First-principles data

* Rb3YSb2O6 [P-3m1]: r2SCAN electrons per atom (filled shells, Rb 4p) 6.0, band centre from the valence band top (filled shells, Rb 4p) -9.72 eV, electrons per atom (filled shells, Y 4d) 1.3, band centre from the valence band top (filled shells, Y 4d) -2.68 eV, electrons per atom (filled shells, Sb 5s) 1.3, band centre from the valence band top (filled shells, Sb 5s) -6.40 eV